First-principles data

Formula  Space group  System  Theory  Remark  Result
InAgO  No. 12  -  r2SCAN meta-GGA  -  DOS near EF (about ±0.4 eV) 0.169 states/eV per atom
pyrite-type PtBi2  Pa-3  -  rSCAN  -  DOS near EF (about ±0.4 eV) 0.361 states/eV per atom
EuPb3  No. 123  -  DFT (PBEsol)  doubtful  DOS near EF (about ±0.4 eV) 0.991 states/eV per atom
ordered Zr0.25Ti0.75N  No. 123  -  DFT-LDA  -  DOS near EF (about ±0.4 eV) 0.412 states/eV per atom
Hf3VO8  Pmmm  -  DFT (PBE)  doubtful  DOS near EF (about ±0.4 eV) 0.212 states/eV per atom; spin polarisation near the Fermi level 99.57 %
Mo2CuNiAl8  No. 123  -3.6% biaxial strain in the (100) plane  r2SCAN meta-GGA  -  DOS near EF (about ±0.4 eV) 0.197 states/eV per atom; elastic strain energy 31.58 meV/atom; average in-plane normal stress (+ tensile, − compressive) -8.369 GPa
Al3B5N8  P3m1  -  r2SCAN meta-GGA  -  DOS near EF (about ±0.4 eV) 0.155 states/eV per atom
Cu3Se2Te  No. 156  -  DFT (PBE)  -  DOS near EF (about ±0.4 eV) 0.346 states/eV per atom